Simulation summary

* thorium hafnium nitride (ThHfN$_2$) [R$\bar{3}$m]: r2SCAN, for the best-conducting or the mean polarisation (remark: above a zero of ε1 at 0.70 eV that is too damped to count) energy of the lowest plasmon for the best-conducting or the mean polarisation 2.76 eV
* lanthanum vanadium ruthenium silicide (La$_2$VRu$_3$Si$_4$) [C222]: a learned potential, quasi-harmonic to first order, on a structure that the potential relaxed and DFT didn't mean linear thermal expansion at 300 K by a learned potential 7.6 10⁻⁶/K, mean Grüneisen parameter at 300 K by a learned potential 1.39, thermal pressure coefficient at 300 K by a learned potential 2.91 MPa/K, thermal expansion along a at 300 K by a learned potential 2.1 10⁻⁶/K, thermal expansion along b at 300 K by a learned potential 18.3 10⁻⁶/K, thermal expansion along c at 300 K by a learned potential 2.2 10⁻⁶/K
* potassium mercury tin selenide (K$_2$HgSnSe$_4$) [I$\bar{4}$2m]: at 0 K, r2SCAN+rVV10 largest clamped Pockels coefficient r 2.15 pm/V, largest clamped n³r 30.6 pm/V, clamped n³r over the permittivity along the field in the best direction 3.14 pm/V
* K$_2$Nb$_2$Si$_3$O$_{12}$ [P$\bar{6}$]: r2SCAN meta-GGA formation energy -2.82 eV/atom
* SrGeOSe$_2$ [P2$_1$2$_1$2$_1$]: r2SCAN meta-GGA density 4.45 g/cm³, energy above competing phases -34 meV/atom, cohesive energy 4.36 eV/atom; vs measured: density 4.6 g/cm³ (orthorhombic, calculated from X-ray cell)
* LiMoO3 [Pnma]: r2SCAN meta-GGA volume 10.2 Å³/atom
* A-type Y2O3 [P-3m1], temperature: 300: r2SCAN meta-GGA lattice thermal conductivity in its best direction at 300 K by the Boltzmann equation in r2SCAN 5.89 W/(m K), lattice thermal conductivity in its worst direction at 300 K by the Boltzmann equation in r2SCAN 5.76 W/(m K), ratio of the best direction's lattice thermal conductivity to the worst's at 300 K by the Boltzmann equation in r2SCAN 1.02, mean lattice thermal conductivity with one isotope of each element at 300 K by the Boltzmann equation in r2SCAN 5.85 W/(m K), mean width of the phonons, as a share of their frequency, at 300 K by the Boltzmann equation in r2SCAN 3.4 %, share of the lattice thermal conductivity that is tunnelling between modes at 300 K by the Boltzmann equation in r2SCAN 6 %
* Na-Tb-Tl compound Na$_3$TbTl$_4$ [Im$\bar{3}$m]: r2SCAN meta-GGA volume 26.2 Å³/atom
* Si2H2BrCl [Pm]: HSE06 hybrid DFT computed least direct gap 3.43 eV
* Cu-Zn-Ga compound Cu$_5$Zn$_4$Ga [R$\bar{3}$m]: r2SCAN meta-GGA net magnetic moment 0.00 μB/atom
* Sr-Tm-Pb compound SrTmPb [I4/mmm]: r2SCAN meta-GGA volume 34.0 Å³/atom
* magnesium rhodium oxide (MgRh$_2$O$_4$) [P2/m]: r2SCAN meta-GGA net magnetic moment 0.00 μB/atom
* beryllium arsenide (BeAs) [F$\bar{4}$3m]: r2SCAN+rVV10 computed band gap 0.00 eV
* weberite-type Ho$_3$TaO$_7$: r2SCAN meta-GGA (remark: 4f moments left out) net magnetic moment 0.00 μB/atom
* Na-Au-Hg-Pb compound Na$_3$AuHg$_2$Pb$_2$ [C2/m]: r2SCAN meta-GGA density 8.43 g/cm³, energy above competing phases 100 meV/atom, cohesive energy 1.84 eV/atom, states at Fermi level 0.32 per eV per atom
* Sc$_3$BBi [Pm$\bar{3}$m]: r2SCAN meta-GGA phonon-limited resistivity at 300 K 36.1 μΩ cm